{"compound": "Ge", "space_group": "Fd-3m", "system": "ordered alloy with B on 1 of 16 Ge sites, neutral Ge15B cell of symmetry F-43m, in shear on (111) along [11-2], other stresses relaxed", "method": "DFT (r2SCAN)", "elastic strain energy per atom at a shear strain of 21% [meV atom⁻¹]": 108.3, "elastic strain energy per atom at a shear strain of 24.5% [meV atom⁻¹]": 141.0, "elastic strain energy per atom at a shear strain of 26% [meV atom⁻¹]": 155.8, "elastic strain energy per atom at a shear strain of 28% [meV atom⁻¹]": 174.5, "elastic strain energy per atom at a shear strain of 31.5% [meV atom⁻¹]": 207.8, "elastic strain energy per atom at a shear strain of 35% [meV atom⁻¹]": 240.7}
{"compound": "gallium antimonide (GaSb)", "space_group": "F-43m", "system": "in compression along [111], other stresses relaxed", "method": "DFT (r2SCAN)", "remark": "past the first instability in r2SCAN", "strain energy at 16% compressive strain [meV atom⁻¹]": 241.7, "strain energy at 18% compressive strain [meV atom⁻¹]": 301.7, "strain energy at 20% compressive strain [meV atom⁻¹]": 362.8}
{"compound": "Ni3Sn4", "space_group": "C2/m", "system": "Ni3Sn4-type structure, axes b < c < a, β = 105°, in shear on (001) along [010], other stresses relaxed", "method": "DFT (r2SCAN)", "elastic strain energy per atom at a shear strain of 17% [meV atom⁻¹]": 97.3, "elastic strain energy per atom at a shear strain of 17.5% [meV atom⁻¹]": 102.6, "elastic strain energy per atom at a shear strain of 17.9% [meV atom⁻¹]": 107.3, "elastic strain energy per atom at a shear strain of 18.4% [meV atom⁻¹]": 110.7, "elastic strain energy per atom at a shear strain of 19.2% [meV atom⁻¹]": 114.2, "elastic strain energy per atom at a shear strain of 21% [meV atom⁻¹]": 119.8}
{"compound": "Cu6Sn5", "space_group": "C2/c", "system": "η′-phase structure, axes b < c < a, β = 98°, in shear on (110) along [-110], other stresses relaxed", "method": "DFT (r2SCAN)", "elastic strain energy per atom at a shear strain of 1.4% [meV atom⁻¹]": 0.5, "elastic strain energy per atom at a shear strain of 3.5% [meV atom⁻¹]": 2.9, "elastic strain energy per atom at a shear strain of 7% [meV atom⁻¹]": 11.1, "elastic strain energy per atom at a shear strain of 10.5% [meV atom⁻¹]": 24.5, "elastic strain energy per atom at a shear strain of 14% [meV atom⁻¹]": 42.9, "elastic strain energy per atom at a shear strain of 17.5% [meV atom⁻¹]": 64.8}
{"compound": "purple gold (AuAl2)", "space_group": "Fm-3m", "system": "fluorite-type structure, in shear on (111) along [11-2], other stresses relaxed", "method": "DFT (r2SCAN)", "remark": "past the first instability in r2SCAN", "elastic strain energy per atom at a shear strain of 21% [meV atom⁻¹]": 111.1, "elastic strain energy per atom at a shear strain of 24.5% [meV atom⁻¹]": 149.0, "elastic strain energy per atom at a shear strain of 28% [meV atom⁻¹]": 187.8, "elastic strain energy per atom at a shear strain of 31.5% [meV atom⁻¹]": 223.9}
{"compound": "titanium aluminide (TiAl)", "space_group": "P4/mmm", "system": "L10 structure, in uniaxial strain normal to (110), lateral lattice held", "method": "DFT (r2SCAN)", "remark": "past the first instability in r2SCAN", "strain energy at 12% tensile strain [meV atom⁻¹]": 114.8, "strain energy at 15% tensile strain [meV atom⁻¹]": 166.7, "strain energy at 18% tensile strain [meV atom⁻¹]": 223.6, "strain energy at 21% tensile strain [meV atom⁻¹]": 284.0, "strain energy at 24% tensile strain [meV atom⁻¹]": 346.2, "strain energy at 27% tensile strain [meV atom⁻¹]": 409.2}
{"compound": "zirconium mononitride (ZrN)", "space_group": "Fm-3m", "system": "in shear on (110) along [1-10], other stresses relaxed", "method": "DFT (r2SCAN)", "remark": "past the first instability in r2SCAN", "elastic strain energy per atom at a shear strain of 14% [meV atom⁻¹]": 145.6, "elastic strain energy per atom at a shear strain of 17.5% [meV atom⁻¹]": 213.3, "elastic strain energy per atom at a shear strain of 18.8% [meV atom⁻¹]": 239.2, "elastic strain energy per atom at a shear strain of 21% [meV atom⁻¹]": 281.2, "elastic strain energy per atom at a shear strain of 24.5% [meV atom⁻¹]": 347.2}
{"compound": "AlAs", "space_group": "F-43m", "system": "in biaxial tension in (110), equal strains in the plane, free along its normal", "method": "DFT (r2SCAN)", "E_strain at 12% biaxial strain [meV atom⁻¹]": 276.6, "E_strain at 14% biaxial strain [meV atom⁻¹]": 360.0, "E_strain at 16% biaxial strain [meV atom⁻¹]": 448.1, "E_strain at 18% biaxial strain [meV atom⁻¹]": 539.0, "E_strain at 20% biaxial strain [meV atom⁻¹]": 630.7, "E_strain at 22% biaxial strain [meV atom⁻¹]": 721.2}
{"compound": "NiAl3", "space_group": "Pnma", "system": "cementite-type structure, axes c < a < b, in tension along [100], other stresses relaxed", "method": "DFT (r2SCAN)", "strain energy at 15% tensile strain [meV atom⁻¹]": 121.3}
{"compound": "copper (Cu)", "space_group": "Fm-3m", "system": "ordered alloy with tellurium at a site fraction x = 1/16 on the copper sublattice, neutral Cu15Te cell of symmetry Im-3m, in tension along [110], other stresses relaxed", "method": "DFT (r2SCAN)", "strain energy at 10% tensile strain [meV atom⁻¹]": 20.7}
{"compound": "palladium silicide (Pd2Si)", "space_group": "P-62m", "system": "Fe2P-type structure, in shear on (11-20) along [0001], other stresses relaxed", "method": "DFT (r2SCAN)", "elastic strain energy per atom at a shear strain of 1.4% [meV atom⁻¹]": 0.9, "elastic strain energy per atom at a shear strain of 3.5% [meV atom⁻¹]": 5.6, "elastic strain energy per atom at a shear strain of 7% [meV atom⁻¹]": 22.0, "elastic strain energy per atom at a shear strain of 8.8% [meV atom⁻¹]": 33.7, "elastic strain energy per atom at a shear strain of 10.5% [meV atom⁻¹]": 47.4, "elastic strain energy per atom at a shear strain of 12.2% [meV atom⁻¹]": 62.9}
{"compound": "cobalt monosilicide (CoSi)", "space_group": "P2_13", "system": "B20 structure, in tension along [110], other stresses relaxed", "method": "DFT (r2SCAN)", "strain energy at 1% tensile strain [meV atom⁻¹]": 1.0, "strain energy at 2.5% tensile strain [meV atom⁻¹]": 6.3, "strain energy at 5% tensile strain [meV atom⁻¹]": 24.1, "strain energy at 7.5% tensile strain [meV atom⁻¹]": 51.1, "strain energy at 10% tensile strain [meV atom⁻¹]": 85.2, "strain energy at 12.5% tensile strain [meV atom⁻¹]": 124.2}
{"compound": "cuprous iodide (CuI)", "space_group": "F-43m", "system": "in tension along [111], other stresses relaxed", "method": "DFT (r2SCAN)", "strain energy at 13.8% tensile strain [meV atom⁻¹]": 84.4, "strain energy at 14.4% tensile strain [meV atom⁻¹]": 91.3, "strain energy at 15% tensile strain [meV atom⁻¹]": 89.3}
{"compound": "molybdenum (Mo)", "space_group": "Im-3m", "system": "ordered alloy with lead at a site fraction x = 1/16 on the molybdenum sublattice, neutral Mo15Pb cell of symmetry Pm-3m, in tension along [100], other stresses relaxed", "method": "DFT (r2SCAN)", "strain energy at 15% tensile strain [meV atom⁻¹]": 221.6, "strain energy at 17.5% tensile strain [meV atom⁻¹]": 269.5}
{"compound": "TiO2", "space_group": "P42/mnm", "system": "rutile-type structure, in tension along [001], other stresses relaxed", "method": "DFT (r2SCAN)", "remark": "past the first instability in r2SCAN", "strain energy at 15% tensile strain [meV atom⁻¹]": 204.3, "strain energy at 17.5% tensile strain [meV atom⁻¹]": 263.1, "strain energy at 20% tensile strain [meV atom⁻¹]": 325.8, "strain energy at 22.5% tensile strain [meV atom⁻¹]": 391.7, "strain energy at 25% tensile strain [meV atom⁻¹]": 460.0, "strain energy at 27.5% tensile strain [meV atom⁻¹]": 530.1}
{"compound": "tantalum trialuminide (TaAl3)", "space_group": "I4/mmm", "system": "D022 structure, in hydrostatic tension", "method": "DFT (r2SCAN)", "elastic strain energy per atom at an average linear strain of 0.8% [meV atom⁻¹]": 4.0, "elastic strain energy per atom at an average linear strain of 2% [meV atom⁻¹]": 23.9, "elastic strain energy per atom at an average linear strain of 4% [meV atom⁻¹]": 89.7, "elastic strain energy per atom at an average linear strain of 6% [meV atom⁻¹]": 190.2, "elastic strain energy per atom at an average linear strain of 8% [meV atom⁻¹]": 318.6, "elastic strain energy per atom at an average linear strain of 10% [meV atom⁻¹]": 469.4}
{"compound": "gallium(III) nitride (GaN)", "space_group": "F-43m", "system": "in shear on (111) along [1-10], other stresses relaxed", "method": "DFT (r2SCAN)", "elastic strain energy per atom at a shear strain of 21% [meV atom⁻¹]": 116.6, "elastic strain energy per atom at a shear strain of 24.5% [meV atom⁻¹]": 154.5, "elastic strain energy per atom at a shear strain of 28% [meV atom⁻¹]": 196.1, "elastic strain energy per atom at a shear strain of 31.5% [meV atom⁻¹]": 240.7, "elastic strain energy per atom at a shear strain of 35% [meV atom⁻¹]": 287.5, "elastic strain energy per atom at a shear strain of 36.5% [meV atom⁻¹]": 308.0}
{"compound": "zirconium monocarbide (ZrC)", "space_group": "Fm-3m", "system": "in shear on (110) along [1-10], other stresses relaxed", "method": "DFT (r2SCAN)", "remark": "past the first instability in r2SCAN", "elastic strain energy per atom at a shear strain of 35% [meV atom⁻¹]": 603.7}
{"compound": "tantalum mononitride (TaN)", "space_group": "P-62m", "system": "ε-phase structure, in tension along [0001], other stresses relaxed", "method": "DFT (r2SCAN)", "strain energy at 15% tensile strain [meV atom⁻¹]": 349.6, "strain energy at 17.5% tensile strain [meV atom⁻¹]": 449.9}
{"compound": "ruthenium monosilicide (RuSi)", "space_group": "Pm-3m", "system": "in biaxial tension in (110), equal strains in the plane, free along its normal", "method": "DFT (r2SCAN)", "remark": "run without spin, though a magnetic state lies lower at the highest stress", "E_strain at 0.8% biaxial strain [meV atom⁻¹]": 2.0, "E_strain at 2% biaxial strain [meV atom⁻¹]": 12.1, "E_strain at 4% biaxial strain [meV atom⁻¹]": 46.7}
{"compound": "tungsten disulphide (WS2)", "space_group": "P6_3/mmc", "system": "2H polytype, in tension along [2-1-10], other stresses relaxed", "method": "r²SCAN+rVV10", "remark": "the structure may change to another form before the highest stress", "strain energy at 20% tensile strain [meV atom⁻¹]": 306.2, "strain energy at 22.5% tensile strain [meV atom⁻¹]": 359.0, "strain energy at 25% tensile strain [meV atom⁻¹]": 410.1}
{"compound": "iridium monosilicide (IrSi)", "space_group": "Pnma", "system": "MnP-type structure, axes b < a < c, in tension along [010], other stresses relaxed", "method": "DFT (r2SCAN)", "strain energy at 1% tensile strain [meV atom⁻¹]": 0.4, "strain energy at 2.5% tensile strain [meV atom⁻¹]": 1.9, "strain energy at 5% tensile strain [meV atom⁻¹]": 5.9, "strain energy at 7.5% tensile strain [meV atom⁻¹]": 12.7, "strain energy at 10% tensile strain [meV atom⁻¹]": 23.8, "strain energy at 12.5% tensile strain [meV atom⁻¹]": 39.7}
{"compound": "cobalt disilicide (CoSi2)", "space_group": "Fm-3m", "system": "fluorite-type structure, in shear on (110) along [1-10], other stresses relaxed", "method": "DFT (r2SCAN)", "remark": "past the first instability in r2SCAN", "elastic strain energy per atom at a shear strain of 21% [meV atom⁻¹]": 88.7, "elastic strain energy per atom at a shear strain of 24.5% [meV atom⁻¹]": 120.6, "elastic strain energy per atom at a shear strain of 28% [meV atom⁻¹]": 157.3, "elastic strain energy per atom at a shear strain of 31.5% [meV atom⁻¹]": 200.9, "elastic strain energy per atom at a shear strain of 35% [meV atom⁻¹]": 252.5, "elastic strain energy per atom at a shear strain of 38.5% [meV atom⁻¹]": 311.5}
{"compound": "scandium trialuminide (Al3Sc)", "space_group": "Pm-3m", "system": "L12 structure, in compression along [100], other stresses relaxed", "method": "DFT (r2SCAN)", "strain energy at 0.8% compressive strain [meV atom⁻¹]": 0.7, "strain energy at 2% compressive strain [meV atom⁻¹]": 4.2, "strain energy at 4% compressive strain [meV atom⁻¹]": 16.9, "strain energy at 6% compressive strain [meV atom⁻¹]": 38.1, "strain energy at 8% compressive strain [meV atom⁻¹]": 67.4, "strain energy at 10% compressive strain [meV atom⁻¹]": 104.5}
{"compound": "gallium(III) arsenide (GaAs)", "space_group": "F-43m", "system": "ordered alloy with antimony at a site fraction x = 1/8 on the arsenic sublattice, neutral Ga8As7Sb cell of symmetry F-43m, in tension along [111], other stresses relaxed", "method": "DFT (r2SCAN)", "strain energy at 15% tensile strain [meV atom⁻¹]": 167.5, "strain energy at 16.2% tensile strain [meV atom⁻¹]": 189.2, "strain energy at 17.5% tensile strain [meV atom⁻¹]": 210.2}
{"compound": "cobalt (Co)", "space_group": "P6_3/mmc", "system": "in shear on (0001) along [2-1-10], other stresses relaxed", "method": "DFT (PBEsol)", "elastic strain energy per atom at a shear strain of 1.4% [meV atom⁻¹]": 0.7, "elastic strain energy per atom at a shear strain of 3.5% [meV atom⁻¹]": 4.4, "elastic strain energy per atom at a shear strain of 7% [meV atom⁻¹]": 17.1, "elastic strain energy per atom at a shear strain of 10.5% [meV atom⁻¹]": 36.2}
{"compound": "pentatungsten trisilicide (W5Si3)", "space_group": "I4/mcm", "system": "W5Si3-type structure, in shear on (110) along [001], other stresses relaxed", "method": "DFT (r2SCAN)", "elastic strain energy per atom at a shear strain of 21% [meV atom⁻¹]": 181.6, "elastic strain energy per atom at a shear strain of 24.5% [meV atom⁻¹]": 231.5, "elastic strain energy per atom at a shear strain of 25.5% [meV atom⁻¹]": 246.6, "elastic strain energy per atom at a shear strain of 26.2% [meV atom⁻¹]": 257.9, "elastic strain energy per atom at a shear strain of 27.1% [meV atom⁻¹]": 271.4, "elastic strain energy per atom at a shear strain of 28% [meV atom⁻¹]": 258.6}
{"compound": "cobalt aluminide (CoAl)", "space_group": "Pm-3m", "system": "in uniaxial strain normal to (111), lateral lattice held", "method": "DFT (r2SCAN)", "remark": "run without spin, though a magnetic state lies lower at the highest stress", "strain energy at 18% tensile strain [meV atom⁻¹]": 286.0, "strain energy at 21% tensile strain [meV atom⁻¹]": 360.3, "strain energy at 24% tensile strain [meV atom⁻¹]": 436.6, "strain energy at 27% tensile strain [meV atom⁻¹]": 513.6, "strain energy at 30% tensile strain [meV atom⁻¹]": 590.8, "strain energy at 33% tensile strain [meV atom⁻¹]": 667.6}
{"compound": "titanium mononitride (TiN)", "space_group": "Fm-3m", "system": "in tension along [221], other stresses relaxed", "method": "DFT (r2SCAN)", "remark": "past the first instability in r2SCAN", "strain energy at 12.5% tensile strain [meV atom⁻¹]": 180.1}
{"compound": "boron arsenide (BAs)", "space_group": "F-43m", "system": "in biaxial tension in (100), equal strains in the plane, free along its normal", "method": "DFT (r2SCAN)", "E_strain at 0.8% biaxial strain [meV atom⁻¹]": 1.8, "E_strain at 2% biaxial strain [meV atom⁻¹]": 10.6, "E_strain at 4% biaxial strain [meV atom⁻¹]": 40.6, "E_strain at 6% biaxial strain [meV atom⁻¹]": 87.3, "E_strain at 8% biaxial strain [meV atom⁻¹]": 148.4, "E_strain at 10% biaxial strain [meV atom⁻¹]": 221.6}
{"compound": "beryllium selenide (BeSe)", "space_group": "F-43m", "system": "in tension along [110], other stresses relaxed", "method": "DFT (r2SCAN)", "strain energy at 1% tensile strain [meV atom⁻¹]": 0.8, "strain energy at 2.5% tensile strain [meV atom⁻¹]": 4.6, "strain energy at 5% tensile strain [meV atom⁻¹]": 17.2, "strain energy at 7.5% tensile strain [meV atom⁻¹]": 36.5, "strain energy at 10% tensile strain [meV atom⁻¹]": 61.4, "strain energy at 12.5% tensile strain [meV atom⁻¹]": 90.6}
{"compound": "molybdenum(IV) sulfide (MoS2)", "space_group": "P6_3/mmc", "system": "2H polytype, in shear on (0001) along [1-100], other stresses relaxed", "method": "r²SCAN+rVV10", "elastic strain energy per atom at a shear strain of 5.7% [meV atom⁻¹]": 2.3, "elastic strain energy per atom at a shear strain of 6.1% [meV atom⁻¹]": 2.6, "elastic strain energy per atom at a shear strain of 7% [meV atom⁻¹]": 3.1}